Sr6ScGa(BO3)6 (#148) was studied in r2SCAN, where its energy of formation equals -3.04 eV/atom.
Li2Ti3Pd2AuIn3 (#119) was studied in HSEsol, where its energy of formation equals -0.49 eV/atom.